Calculated properties

1. amorphous InGaZnO4 of low density (5.53 g/cm³), In atom (with a share of the trapped electrons; neighbours O at 2.13, 2.18, 2.24 and 2.26 Å; nearest metal In at 2.81 Å; 3.74 Å from the defect) at interstitial H (charge -1; as a hydroxyl; nearest metals Zn at 2.3 Å, In at 2.5 Å, In at 2.6 Å, In at 3.0 Å and Ga at 3.5 Å): LAK ΔSCF on r2SCAN geometries (remark: not checked against measurements; a learned potential made the glass; metals trap two of the electrons, and in HSE06 such forms are almost never as stable as charge +1; includes a lasting rearrangement of the glass; without the cell's charged background, about 0.2 eV higher per unit of positive charge) XPS chemical shift ΔE$_b$ of the In 3d level relative to its mean in the defect-free film -0.41 eV